diffusion of the pair of substitutional Ti and a vacancy on Al sites along the Σ5 (310)[001] symmetric tilt grain boundary in CsCl-type RhAl by RPBE (remark: not checked against measurements) => E$_m$ along [001] 1.70 eV, E$_m$ along [1$\bar{3}$0] 3.41 eV, lowest-direction migration energy relative to bulk -0.92 eV, migration barrier in the easiest direction minus the bulk's, plus the segregation energy -1.62 eV
Al in Fm$\bar{3}$m, calcium diffusion by exchange with a vacancy, occupying the Al lattice site, associated with a missing Al atom by RPBE on r2SCAN geometries (remark: not checked against measurements) => E$_m$ (3D) 0.57 eV, peak energy of the highest impurity–vacancy exchange step, measured from the most strongly bound impurity–vacancy pair 0.15 eV, binding energy of the solute–vacancy pair (positive values mean binding) 0.23 eV
TiN in Fm$\bar{3}$m, potassium diffusion by exchange with a vacancy, occupying the Ti lattice site, associated with a missing Ti atom by optB86b-vdW on r2SCAN geometries (remark: not checked against measurements; activation energies built on it missed their lab check) => E$_m$ (3D) 3.61 eV, peak energy of the highest impurity–vacancy exchange step, measured from the most strongly bound impurity–vacancy pair 2.12 eV
WSi$_2$ in I4/mmm, rhodium diffusion by exchange with a vacancy, occupying the W lattice site, associated with a missing W atom by PBEsol on r2SCAN geometries (remark: not checked against measurements; an upper bound; activation energies built on it missed their lab check) => in-plane migration barrier, (001) plane 6.72 eV, upper bound on the barrier to 3D long-range migration, E$_m$ 7.71 eV, peak energy of the highest impurity–vacancy exchange step, measured from the most strongly bound impurity–vacancy pair 5.59 eV